Calculated properties

According to r2SCAN+D3(BJ), Ge2S2SeTe (Pm, No. 6) has a ΔE_f of -0.15 eV atom⁻¹.

At the PET-MAD-S 1.6+D3(BJ) (machine-learned potential) level, W2MoSe6 (tungsten molybdenum selenide) (P-6m2, No. 187) (biaxial ε_∥ = +0.75%, (0001) plane) shows a strain energy E_s of 1.524 meV atom⁻¹ and an average in-plane stress (tensile positive) of 1.508 GPa.

According to DFT (PBEsol), TiFe4Ir intermetallic (F-43m, No. 216) (up-up-down-down magnetic structure) has an average nearest-neighbor distance of 2.458 angstrom.

According to DFT (r2SCAN), TiIr2 intermetallic (I41/amd, No. 141) has a volume of 14.6 Å³/atom.

When GaSe (phase not stated) is measured, the formation enthalpy is -161.2 kJ/mol. At the DFT (r2SCAN) level, GaSe (Fm-3m) shows a ΔE_f of -0.39 eV atom⁻¹.

At the HLE16 level, Bi2O2S (Pnnm, No. 58) (P = 3 GPa) (remark: doubtful: the cell's symmetry or starting geometry may have kept it from a lower structure) shows a calculated band gap of 1.41 eV.

According to DFT (PBEsol), Fe5Co5PtNi (Imm2) (-1% biaxial strain in the (001) plane) has a volume of 11.3 Å³/atom.

At the DFT (r2SCAN) level, NiAgCu6 intermetallic (P2/m, No. 10) (P = 7.5 GPa) shows a maximum distance from Cu to its first-shell neighbors of 2.636 angstrom and a ΔV/V_0 of -4.168 %.